Calculated properties

KBa2O6I (R-3, #148) (uniaxially strained by +1.6% along [11-20]) was studied in DFT-HSE06, where its density ρ equals 5.424 g/cm³ and its mean NN distance equals 2.109 Å.

Pt5AuP (P4/mmm) was studied in DFT-PBEsol, where its bulk modulus K equals 247 GPa.

Within MACE-MPA-0 (machine-learned potential), BaZn7O8 (P3m1) is found to have an elastic constant C44 of 26.19 GPa, a ν_VRH of 0.375, a polycrystalline longitudinal sound velocity of 5.147 km/s, a transverse wave speed cT in a polycrystalline solid of 2.303 km/s and a θD from elastic constants of 321.8 K.

Within DFT-PBEsol, Mn2C (P6_3/mmc, #194) (keeping the Mn2N lattice) is found to have a bulk modulus K of 367 GPa.

Within DFT-r2SCAN, NaAgTa2N4 (P1, #1) is found to have a first-shell Na bond distance (max.) of 2.441 Å.

Within DFT-HSE06, CsYbBr3 (Pm-3m, #221) (remark: doubtful: two programs disagree under PBEsol; 4f levels left out) is found to have a theoretical energy gap of 5.60 eV.

Within DFT-PBEsol, Ti2Mo5Co (Pmmm, #47) is found to have a frequency of the lowest Γ-point optical mode (negative values denote imaginary frequencies) of 115.5 1/cm.

Within SOGGA11, CaFe2Si2 (I4/mmm, #139) (uniaxial ε_[001] = -3%, ε⊥ = 0) (remark: doubtful) is found to have a strain-induced change in total energy of 4.252 meV/atom and a uniaxial tensile stress (negative in compression) of -2.627 GPa.

LuHI2 (P63/mmc) (-0.8% uniaxial strain along [11-20]) was studied in vdW-DF-cx, where its theoretical direct band gap equals 3.155 eV.

Within MEAM (force field), Pd3Al (I4/mmm, #139) (remark: without LO-TO splitting) is found to have a highest optical phonon frequency at Γ of 259 1/cm.

Sn3Sb (I-42d, #122) was studied in DFT-PBEsol (remark: without LO-TO splitting), where its highest optical phonon frequency at Γ equals 129 1/cm.

Ca4RhAl3 (Pmm2, #25) (keeping the Ca4RhGa3 lattice) was studied in r2SCAN-L, where its DOS within ~0.2 eV of EF equals 0.604 states/eV per atom.